Simulation summary

Ra2GeO4 [I4/mmm], (100) surface, 10.1 Å film | r2SCAN+D3(BJ) | calculated smallest valence-to-conduction band gap at the same k-point: 1.907 eV
orthorhombic OsSi₂ [Cmce, no. 64] | HISS | calculated smallest valence-to-conduction band gap at the same k-point: 1.832 eV